crystal & space group & method & shear modulus [GPa] & Young's modulus [GPa] \\
\hline
Dy2Ta3Ge4 & P21/c & r²SCAN & 95 & 234 \\